Calculated properties

[MACE-MPA-0 (machine-learned potential)] monoclinic double perovskite Sr₂InNbO₆, (0 1 0) slab, 8.6 Å thick: surface energy = 1.01 J/m²
[PET-OMat-S (machine-learned potential)] Hf₆CoPd₂ (No. 38), (0 1 0) slab, 20.6 Å thick: surface energy = 1.39 J/m²
[HSE06] LiFeSi₂O₆ pyroxene (No. 15), (0 0 1) slab, 9.9 Å thick (remark: not the ground state): surface energy = 1.30 J/m²
[LDA] Cs2PdTe2 (Immm), (010) surface, 12.3 Å film (remark: doubtful: it includes the strain energy of another functional's geometry): surface energy = 0.41 J/m²
[HSE06] Ca2Pd3 (Cmce), (110) surface, 7.0 Å film (remark: doubtful: it includes the strain energy of another functional's geometry): surface energy = 1.07 J/m²
[HSE06] Au₂Sn₃ (No. 167), (101̄1) slab, 5.9 Å thick (remark: doubtful: it includes the strain energy of another functional's geometry): surface energy = 0.40 J/m²
[PBEsol] Au3Cu2 (Immm), (001) surface, 22.5 Å film: surface energy = 1.32 J/m² [expt.: Cu0.4Au0.6 (alloy): mean surface energy = 0.91 J/m² (1123 K)]
[PET-OMat-S (machine-learned potential)] TaCrGaC (No. 164), (112̄0) slab, 6.0 Å thick: surface energy = 2.32 J/m²
[HSE12] AgCu₃ (No. 123), (1 1 0) slab, 7.6 Å thick (remark: doubtful: it includes the strain energy of another functional's geometry): surface energy = 1.12 J/m²
[MS-B86bl] SrZn₂Al₅ (No. 71), (0 1 0) slab, 18.3 Å thick (remark: doubtful: it includes the strain energy of another functional's geometry): surface energy = 0.81 J/m²
[r2SCAN] HgSnS (No. 156), (112̄0) slab, 7.9 Å thick (remark: doubtful: the reference from which the result counts may be unsound): surface energy = 0.13 J/m²
[HSE06] MgYNi₂Si₂ (No. 164), (101̄0) slab, 17.4 Å thick (remark: doubtful: it includes the strain energy of another functional's geometry): surface energy = 2.01 J/m²
[PBEsol] KCN₆O₂ (No. 2), (0 1 0) slab, 12.1 Å thick: surface energy = 0.09 J/m²
[r2SCAN] Fe₂O₃ (No. 167), (101̄1) slab, 5.8 Å thick (remark: doubtful: it includes the strain energy of another functional's geometry): surface energy = 1.06 J/m² [expt.: Fe2O3 (haematite, R-3c): mean surface energy = 1.357 J/m² (surface free energy in vacuo)]
[HSE06] IrCo₂Al (No. 123), (1 1 0) slab, 9.2 Å thick (remark: doubtful: it includes the strain energy of another functional's geometry): surface energy = -0.66 J/m²
[PBEsol] SrMoO4 (Cmcm), (100) surface, 3.8 Å film: surface energy = 0.29 J/m²